Computed values

Y-In-Ga compound Y6InGa2 [Immm] by r2SCAN -> mean Bader atomic volume of yttrium 22.8 Å3, mean Bader atomic volume of indium 47.7 Å3, mean Bader atomic volume of gallium 32.7 Å3
Cu2AuAl [I4/mmm] by r2SCAN -> mean Bader atomic volume of copper 12.7 Å3, mean Bader atomic volume of gold 22.0 Å3, mean Bader atomic volume of aluminum 7.0 Å3
Zr3Ni3As4 [I-43d] by r2SCAN -> mean Bader atomic volume of zirconium 13.5 Å3, mean Bader atomic volume of nickel 13.0 Å3, mean Bader atomic volume of arsenic 20.3 Å3
Sc4Zr2Sn3N3 (scandium zirconium tin nitride) [C2/c] by r2SCAN -> mean Bader atomic volume of scandium 10.7 Å3, mean Bader atomic volume of zirconium 14.8 Å3, mean Bader atomic volume of tin 29.9 Å3, mean Bader atomic volume of nitrogen 14.2 Å3
Rb2Hg2PdBr4Cl4 [C2/m] by r²SCAN+rVV10 -> mean Bader atomic volume of rubidium 27.0 Å3, mean Bader atomic volume of mercury 23.2 Å3, mean Bader atomic volume of palladium 18.5 Å3, mean Bader atomic volume of bromine 35.0 Å3, mean Bader atomic volume of chlorine 28.5 Å3
Cu3MnO6 [P21/c] by r²SCAN+U -> mean Bader atomic volume of copper 8.6 Å3, mean Bader atomic volume of manganese 6.5 Å3, mean Bader atomic volume of oxygen 10.7 Å3
OsTc2O8 (osmium technetium oxide) [P-3m1] by r²SCAN+rVV10 -> mean Bader atomic volume of osmium 12.0 Å3, mean Bader atomic volume of technetium 11.5 Å3, mean Bader atomic volume of oxygen 14.9 Å3
SrAgScSe2S [Cmcm] by r2SCAN -> mean Bader atomic volume of silver 18.9 Å3, mean Bader atomic volume of strontium 19.1 Å3, mean Bader atomic volume of scandium 11.1 Å3, mean Bader atomic volume of selenium 31.9 Å3, mean Bader atomic volume of sulfur 25.6 Å3
Ti6Ge2Sb [P-62m] by r2SCAN -> mean Bader atomic volume of titanium 12.8 Å3, mean Bader atomic volume of germanium 24.9 Å3, mean Bader atomic volume of antimony 28.2 Å3
Rh5IrB4 (rhodium iridium boride) [C2/m] by r2SCAN -> mean Bader atomic volume of rhodium 14.2 Å3, mean Bader atomic volume of iridium 15.0 Å3, mean Bader atomic volume of boron 6.5 Å3
K3YU2S6 (potassium yttrium uranium sulfide) [C2/m] by r²SCAN+rVV10 -> mean Bader atomic volume of potassium 20.8 Å3, mean Bader atomic volume of yttrium 14.9 Å3, mean Bader atomic volume of uranium 21.6 Å3, mean Bader atomic volume of sulfur 32.9 Å3
La-Y-Pd compound LaY3Pd4 [Pm] by r2SCAN -> mean Bader atomic volume of lanthanum 22.6 Å3, mean Bader atomic volume of yttrium 16.5 Å3, mean Bader atomic volume of palladium 28.0 Å3
VWRh6 [P4/mmm] by r2SCAN -> mean Bader atomic volume of vanadium 9.3 Å3, mean Bader atomic volume of tungsten 13.0 Å3, mean Bader atomic volume of rhodium 14.7 Å3
Ag4BeCl6 [Cc] by r²SCAN+rVV10 -> mean Bader atomic volume of silver 19.9 Å3, mean Bader atomic volume of beryllium 1.8 Å3, mean Bader atomic volume of chlorine 26.2 Å3
Cs5Mn2S6 (cesium manganese sulfide) [C2/c] by r²SCAN+rVV10 -> mean Bader atomic volume of cesium 38.3 Å3, mean Bader atomic volume of manganese 11.9 Å3, mean Bader atomic volume of sulfur 36.1 Å3
La6Co13Bi [I4/mcm] by r2SCAN -> mean Bader atomic volume of lanthanum 26.5 Å3, mean Bader atomic volume of cobalt 13.9 Å3, mean Bader atomic volume of bismuth 43.1 Å3